Calculated properties

Pb2Cd2S3Te (P4mm) by DFT-r2SCAN => lattice constant a 4.311 Å, lattice constant c 11.45 Å, density 6.738 g/cm³, mean distance to the nearest neighbour 2.634 Å
ordered TiMo$_{0.5}$W$_{0.5}$PtAl$_{5}$ (Fmm2, orthorhombic), at a pressure of 5 GPa by DFT-PBEsol => density of states within about 0.4 eV of the Fermi level 0.505 states/eV per atom
Mn$_{2}$Li$_{14}$O$_{9}$ (P-3, trigonal), ε$_{biax}$ = +3% in the (0001) plane, all other strains zero by SCAN+rVV10 => calculated band gap 2.35 eV
CrNb$_{11}$ (Cmmm, orthorhombic) by DFT-PBEsol => volume 17.0 Å³ per atom
Sn$_{2}$FeBa$_{3}$O$_{9}$ (P-3m1, trigonal) by LDA+U => density of states within about 0.4 eV of the Fermi level 0.379 states/eV per atom, spin polarisation near the Fermi level 23.15 %, largest spin moment on one atom 3.855 μB
FePd5Sb (P4/mmm) by MACE-MPA-0 (machine-learned potential) => volume 16.8 Å³ per atom
NiLaO$_{6}$I (P312, trigonal) by DFT-HSE06 => calculated band gap 4.15 eV
Zr$_{2}$LaNaO$_{6}$ (C2/c, monoclinic) by DFT-HSE06 => density 4.296 g/cm³, mean distance to the nearest neighbour 2.038 Å, lattice constant a 9.980 Å, lattice constant b 11.15 Å, lattice constant c 6.788 Å, β of the conventional cell 115.6 °
Zr$_{2}$HfSiC$_{4}$ (P3m1, trigonal) by TASK => calculated band gap 1.31 eV
CuN$_{2}$ (R-3m, rhombohedral) by r2SCAN+D3(BJ) (remark: without LO-TO splitting) => highest zone-center phonon frequency 349 cm⁻¹
AlCdSbTe (R3m, rhombohedral) by HSE12 => calculated band gap 2.00 eV
TiCr2AlC2 (P63/mmc) by MACE-MPA-0 (machine-learned potential) => lowest optical phonon at the zone centre (negative if imaginary) 80.28 cm⁻¹